CdKSb [No. 129] | PET-OMAD-S (machine-learned potential) | enthalpy of formation: -0.40 eV per atom